Calculated properties

When CrMn<sub>2</sub>Al<sub>5</sub> (I4/mmm) is calculated with SevenNet-l3i5 (machine-learned potential), the elastic constant C44 is 52.21 GPa, the Poisson's ratio (Hill average) is 0.325, the longitudinal speed of sound in a polycrystal is 6.244 km/s, the transverse speed of sound in a polycrystal is 3.179 km/s and the elastic Debye temperature is 442.2 K.

When InAlPBi (P3m1) is calculated with PBEsol+D3, the elastic constant C44 is 18.25 GPa, the Poisson's ratio (Hill average) is 0.309, the longitudinal speed of sound in a polycrystal is 3.922 km/s, the transverse speed of sound in a polycrystal is 2.063 km/s and the elastic Debye temperature is 225.2 K.

We ran PET-OMat-S (machine-learned potential) on Ni<sub>3</sub>GaVSe<sub>8</sub> (R3m) and found that its elastic constant C44 is 17.12 GPa, its Poisson's ratio (Hill average) is 0.301, its longitudinal speed of sound in a polycrystal is 3.732 km/s, its transverse speed of sound in a polycrystal is 1.993 km/s and its elastic Debye temperature is 243.9 K.

We ran PET-OMat-S (machine-learned potential) on Mn<sub>2</sub>Fe<sub>3</sub>Pd<sub>3</sub> (R-3m) (remark: not the ground state) and found that its elastic constant C44 is 46.62 GPa, its Poisson's ratio (Hill average) is 0.317, its longitudinal speed of sound in a polycrystal is 4.555 km/s, its transverse speed of sound in a polycrystal is 2.357 km/s and its elastic Debye temperature is 327.4 K.

When Pt2Cu3 (I4/mmm) is calculated with EAM (force field) (remark: doubtful: it relaxed to a cell whose proportions differ from the given one's by over 8%), the elastic constant C44 is 79.33 GPa, the Poisson's ratio (Hill average) is 0.367, the longitudinal speed of sound in a polycrystal is 3.880 km/s, the transverse speed of sound in a polycrystal is 1.780 km/s and the elastic Debye temperature is 257.6 K.

We ran PET-MAD-S 1.6 (machine-learned potential) on TiW<sub>2</sub>Cu (P4mm) and found that its elastic constant C44 is 89.54 GPa, its Poisson's ratio (Hill average) is 0.298, its longitudinal speed of sound in a polycrystal is 4.750 km/s, its transverse speed of sound in a polycrystal is 2.547 km/s and its elastic Debye temperature is 343.5 K.

When Mg4NiSTe4 (I-4) is calculated with PET-OMat-S (machine-learned potential), the elastic constant C44 is 13.36 GPa, the Poisson's ratio (Hill average) is 0.398, the longitudinal speed of sound in a polycrystal is 3.689 km/s, the transverse speed of sound in a polycrystal is 1.522 km/s and the elastic Debye temperature is 164.7 K.

We ran PET-OMat-S (machine-learned potential) on LuIn<sub>3</sub>C<sub>3</sub> (P6<sub>3</sub>/mmc) and found that its elastic constant C44 is 61.06 GPa, its Poisson's ratio (Hill average) is 0.239, its longitudinal speed of sound in a polycrystal is 4.908 km/s, its transverse speed of sound in a polycrystal is 2.874 km/s and its elastic Debye temperature is 374.3 K.

When CaYPTe (R3m) is calculated with SevenNet-0 (machine-learned potential), the elastic constant C44 is 31.59 GPa, the Poisson's ratio (Hill average) is 0.273, the longitudinal speed of sound in a polycrystal is 4.609 km/s, the transverse speed of sound in a polycrystal is 2.575 km/s and the elastic Debye temperature is 282.5 K.

We ran PET-OMAD-S (machine-learned potential) on Cd<sub>4</sub>HgZnTe<sub>6</sub> (P3m1) and found that its elastic constant C44 is 12.10 GPa, its Poisson's ratio (Hill average) is 0.347, its longitudinal speed of sound in a polycrystal is 3.113 km/s, its transverse speed of sound in a polycrystal is 1.508 km/s and its elastic Debye temperature is 156.9 K.

When Na<sub>3</sub>Tl<sub>3</sub>Ga<sub>2</sub>N<sub>6</sub> (P-6) is calculated with SevenNet-l3i5 (machine-learned potential), the elastic constant C44 is 22.94 GPa, the Poisson's ratio (Hill average) is 0.315, the longitudinal speed of sound in a polycrystal is 3.657 km/s, the transverse speed of sound in a polycrystal is 1.902 km/s and the elastic Debye temperature is 250.5 K.

We ran MACE-MPA-0 (machine-learned potential) on Pt<sub>3</sub>Co<sub>3</sub>Ni<sub>4</sub> (P3m1) and found that its elastic constant C44 is 36.59 GPa, its Poisson's ratio (Hill average) is 0.361, its longitudinal speed of sound in a polycrystal is 4.848 km/s, its transverse speed of sound in a polycrystal is 2.261 km/s and its elastic Debye temperature is 324.5 K.

When Ga<sub>5</sub>N<sub>2</sub>P<sub>3</sub> (R3m) is calculated with PET-OMat-S (machine-learned potential), the elastic constant C44 is 50.14 GPa, the Poisson's ratio (Hill average) is 0.253, the Vickers hardness (empirical estimate) is 8.124 GPa, the longitudinal speed of sound in a polycrystal is 5.968 km/s, the transverse speed of sound in a polycrystal is 3.431 km/s and the elastic Debye temperature is 440.7 K.

We ran MACE-MPA-0 (machine-learned potential) on Sn<sub>3</sub>Ge<sub>3</sub>Se<sub>5</sub>Te (P3m1) and found that its elastic constant C44 is 10.84 GPa, its Poisson's ratio (Hill average) is 0.318, its longitudinal speed of sound in a polycrystal is 2.693 km/s, its transverse speed of sound in a polycrystal is 1.392 km/s and its elastic Debye temperature is 155.2 K.

We ran MACE-MPA-0 (machine-learned potential) on Mg3TaAu4 (P4/mmm) (on the lattice of Mg3HfAu4) and found that its elastic constant C44 is 52.81 GPa, its Poisson's ratio (Hill average) is 0.351, its longitudinal speed of sound in a polycrystal is 3.005 km/s, its transverse speed of sound in a polycrystal is 1.439 km/s and its elastic Debye temperature is 182.5 K.

When V<sub>7</sub>Ru (I4/mmm) is calculated with MACE-MPA-0 (machine-learned potential), the elastic constant C44 is 53.11 GPa, the Poisson's ratio (Hill average) is 0.359, the longitudinal speed of sound in a polycrystal is 6.564 km/s, the transverse speed of sound in a polycrystal is 3.076 km/s and the elastic Debye temperature is 433.4 K.

When V5Ru4Ni (P4/mmm) is calculated with PET-OMat-S (machine-learned potential), the elastic constant C44 is 82.40 GPa, the Poisson's ratio (Hill average) is 0.368, the longitudinal speed of sound in a polycrystal is 5.870 km/s, the transverse speed of sound in a polycrystal is 2.683 km/s and the elastic Debye temperature is 380.1 K.

We ran MACE-MPA-0 (machine-learned potential) on Sn<sub>3</sub>PtS<sub>7</sub>Te (R3m) and found that its elastic constant C44 is 21.24 GPa, its Poisson's ratio (Hill average) is 0.262, its longitudinal speed of sound in a polycrystal is 3.651 km/s, its transverse speed of sound in a polycrystal is 2.072 km/s and its elastic Debye temperature is 235.3 K.

We ran PET-OMat-S (machine-learned potential) on Sc2Al3BN6 (R3) and found that its elastic constant C44 is 98.63 GPa, its Poisson's ratio (Hill average) is 0.287, its longitudinal speed of sound in a polycrystal is 9.361 km/s, its transverse speed of sound in a polycrystal is 5.115 km/s and its elastic Debye temperature is 767.3 K.

When Fe<sub>6</sub>MnGe (P4/mmm) is calculated with PET-OMat-S (machine-learned potential), the elastic constant C44 is 118.1 GPa, the Poisson's ratio (Hill average) is 0.322, the longitudinal speed of sound in a polycrystal is 5.564 km/s, the transverse speed of sound in a polycrystal is 2.851 km/s and the elastic Debye temperature is 421.2 K.

When MoPt<sub>7</sub> (P-6m2) is calculated with SevenNet-l3i5 (machine-learned potential), the elastic constant C44 is 61.96 GPa, the Poisson's ratio (Hill average) is 0.377, the longitudinal speed of sound in a polycrystal is 4.266 km/s, the transverse speed of sound in a polycrystal is 1.898 km/s and the elastic Debye temperature is 254.7 K.

We ran MACE-MPA-0 (machine-learned potential) on CsHBr<sub>2</sub> (I4/mcm) (in the TlHBr<sub>2</sub> lattice) and found that its elastic constant C44 is 7.19 GPa, its Poisson's ratio (Hill average) is 0.352, its longitudinal speed of sound in a polycrystal is 2.860 km/s, its transverse speed of sound in a polycrystal is 1.366 km/s and its elastic Debye temperature is 146.4 K.

When InAl4P4As (I-4) is calculated with GFN1-xTB (tight binding), the elastic constant C44 is 41.20 GPa, the Poisson's ratio (Hill average) is 0.301, the Vickers hardness (empirical estimate) is 4.775 GPa, the longitudinal speed of sound in a polycrystal is 5.953 km/s, the transverse speed of sound in a polycrystal is 3.175 km/s and the elastic Debye temperature is 375.1 K.

When Ti4NbN5 (I4/mmm) is calculated with MACE-MPA-0 (machine-learned potential), the elastic constant C44 is 106.6 GPa, the Poisson's ratio (Hill average) is 0.260, the longitudinal speed of sound in a polycrystal is 8.691 km/s, the transverse speed of sound in a polycrystal is 4.948 km/s and the elastic Debye temperature is 764.0 K.